Calculated properties

Task: estimate the r²SCAN+rVV10 result for YCsGeI6 (P312).
Answer: formation energy -1.2 eV/atom

Task: estimate the r2SCAN result for Sc3Si2 (P4/mbm).
Answer: states at the Fermi level 0.75 per eV per atom